Calculated properties

Q: What does r2SCAN+rVV10 give for a short-circuited metal-ferroelectric-metal capacitor with (001)-oriented Pca21 Hf0.5Zr0.5O2 and RuAl(110) electrodes (8 cation planes thick, ordered alloy, CsCl-type RuAl strained to fit the film, abrupt single-domain model, polarization counted from cubic fluorite, with 1/2 F added for each outermost cation at its top interface, polarized toward the top interface, planes counted from the interface that the polarization points away from) (remark: not checked against measurements)?
A: The mean cation Bader charge in cation plane 1 is 2.50 e, the mean cation Bader charge in cation plane 2 is 2.67 e, the mean cation Bader charge in cation plane 3 is 2.67 e, the mean cation Bader charge in cation plane 4 is 2.67 e, the mean cation Bader charge in cation plane 5 is 2.67 e and the mean cation Bader charge in cation plane 6 is 2.67 e.

Q: What does r2SCAN-D4//ωB97X-D3(BJ) give for the gas-phase silylation Ti(CH3)2Cp2 + Si2H6 → Ti(SiH3)(CH3)Cp2 + SiH3CH3 (remark: not checked against measurements; part of the path wasn't followed, so the barrier may be higher)?
A: The activation enthalpy at 298 K (from separated reactants, singlet path) is 183.2 kJ/mol.

Q: What does r2SCAN+rVV10 give for a free-standing (0001) film of 7 cation layers cut from wurtzite (P63mc) GaN (2×2 cell, with 3 × (OH⁻ added on the positive face and H⁺ added on the negative face) per 35 Å² cell) (remark: not checked against measurements)?
A: The mean bond length of N bound to 3 cations (at the polarization's negative face) is 1.88 Å, the mean Bader charge of N bound to 3 cations (at the polarization's negative face) is -1.60 e, the mean bond length of NH bound to 3 cations (at the polarization's negative face) is 1.96 Å and the mean Bader charge of NH bound to 3 cations (at the polarization's negative face) is -1.10 e.

Task: estimate the r2SCAN+rVV10 result for MeOH adsorbed on β-Si3N4(0001) with 6.0 Cl and 6.0 NH per nm² (coverage 0.67 per nm², intact).
Answer: net Bader charge on the adsorbate -0.01 e and vacuum level shift on adsorption -0.05 eV

Q: What does ωB97X-D3(BJ) give for the product complex (PC) for MoH2Cl2 + H2 → MoH3Cl + HCl (protolysis, gas phase) (triplet spin state)?
A: The H-Cl distance (bond that the reaction forms) is 1.29 Å and the H-Cl Mayer bond order (bond that the reaction forms) is 0.95.

Task: estimate the r²SCAN result for a Zn atom (bonded to 5 O; to 4 O without the defect; 2.94 Å from the defect) at interstitial H (charge +1; as a hydroxyl; nearest metals Zn at 2.4 Å, In at 2.7 Å, In at 2.8 Å, Zn at 2.9 Å and Ga at 3.2 Å) in amorphous In-Ga-Zn oxide (In:Ga:Zn = 1:4:1) (remark: such values missed their lab check; a learned potential made the glass).
Answer: quadrupole coupling C_Q of ⁶⁷Zn 33.4 MHz and field-gradient asymmetry η 0.46

Q: What does r2SCAN-D4//ωB97X-D3(BJ) give for the protolysis reaction IrCl3(g) + (CH3)2NNH2(g) → Ir(CH3N(CH3)NH)Cl2(g) + HCl(g) (remark: the same calculation in ωB97M-V missed its lab check on transition metals' reaction enthalpies; strong spin-orbit coupling is left out)?
A: The reaction enthalpy at 298 K is -73.8 kJ/mol.

Task: estimate the r²SCAN result for interstitial H near the pseudomorphic In0.5Ga0.5As/InP(001) interface (3.1 Å from interface 1 on the In0.5Ga0.5As side, binds 1 As when charged +1 and 1 Ga when charged -1) (remark: one site in one model; shallow levels aren't counted).
Answer: stable charge across the gap of In0.5Ga0.5As 1 e

Task: estimate the harmonic transition-state theory on RPBE//rev-vdW-DF2 result for AlCl3* → AlCl2* + Cl* on F-precovered, Al-terminated Al3Ta(110) (15.1 F/nm²) (simulation cell of 1.4 nm² in the surface plane) (remark: the surface itself rearranges; counts from the reactant's rearranged layer; the search may have missed a lower arrangement of the layer; may include a further rebuilding of the surface; any barrier to entering the layer is left out; may be too fast, as any rise to the separated fragments isn't counted).
Answer: log10 of the reaction probability per collision from the gas (300 °C, if the layer doesn't block it) -1.7

Q: What does PBEsol on HSE06 geometries give for the S_Si defect in 4H-silicon carbide (4H polytype, charge -1, spin 1/2, on the quasi-cubic site of Si, about Cs symmetry, nucleus: C with 1 S at 1.87 Å and 3 Si at 1.88 Å, 3.27 Å from the atom with the most spin) (remark: rough, as it's sensitive to the k-mesh)?
A: The isotropic ¹³C hyperfine coupling a is 38.5 MHz and the axial ¹³C hyperfine coupling b (A∥ = a + 2b) is 10.2 MHz.

Q: What does r2SCAN+rVV10 give for the reaction N-H* + GaMe3 → N-GaMe2* + CH4 (first ligand exchange) on NH2-covered α-cristobalite SiO2(101) (coverage 4.9 nm⁻²) (periodic cell with a 1.63 nm² cross section) (remark: the surface is metastable, as it has a lower form)?
A: The highest occupied level of the slab (before the step, relative to vacuum) is -5.93 eV, the lowest unoccupied level of the slab (before the step, relative to vacuum) is -0.50 eV and the change in the cell's outward dipole (at the transition state, from the surface before the step) is -0.25 e Å.

Task: estimate the ωB97M-V//ωB97X-D3(BJ) result for the gas-phase dissociation Mg(NMe2)(OH)⁺ → Mg(OH) + NMe2⁺ (rearranged) (remark: not checked against measurements; a structure keeps a stray imaginary mode).
Answer: dissociation energy at 0 K 1.31 eV

Task: estimate the GGA-PBEsol result for the band of the bend of OH bonded to Hf and two La (the 3rd highest in wavenumber of 4 such; one mode per cell) at the reacting site before the step O-HfCl3* + H2O → O-HfCl2(OH)* + HCl (earlier: HfCl4 binds at O-H and loses Cl as HCl) on hydroxylated hexagonal La2O3(0001), with 10.0 OH per nm² (1.2 nm² cell) (remark: such values missed their lab check in r2SCAN+rVV10; one of several forms of this termination; less sure, as it couples to atoms that were held).
Answer: harmonic wavenumber 873 cm-1

Q: What does HSE give for a vacancy on the Ga site near the interface of SiO2 and GaN (1-100) (d = 1.5 Å from interface 2 into GaN, NN: 4 N) (remark: one site in one model; the defect moves or rebonds away from this site; this method missed its lab check)?
A: The effective correlation energy U (charge +3) is 1.24 eV, the effective correlation energy U (charge +2) is -0.16 eV, the effective correlation energy U (charge +1) is 0.24 eV and the effective correlation energy U (charge 0) is 0.42 eV.

Task: estimate the DD-RSH-CAM result for the Li_Ge defect in germanium (Ge).
Answer: distance from the Li atom to its nearest neighbour, Ge (charge -1) 2.31 Å, displacement of the Li atom from the lattice site (charge -1) 0.34 Å, distance from the Li atom to its nearest neighbour, Ge (charge -2) 2.31 Å, displacement of the Li atom from the lattice site (charge -2) 0.36 Å, distance from the Li atom to its nearest neighbour, Ge (charge -3) 2.25 Å and displacement of the Li atom from the lattice site (charge -3) 0.33 Å

Task: estimate the r²SCAN result for a Ta atom (bonded to 1 H at 1.88 Å, 1 O at 2.06 Å and 5 N at 2.11 to 2.40 Å; bonded to the added H; 0.4 Å outside the electrode's outer plane) at H on O's site (1.9 Å into the amorphous HfO2 from the electrode's outer plane) in a stack of TaN(001)/a-HfO2/TaN(001) (+4.8 O/nm²) (remark: one small model of the interface; the stack has a lower, rebuilt form; includes a wider rearrangement of the stack; atoms move off their sites).
Answer: Bader charge of Ta (ground state) 2.21 e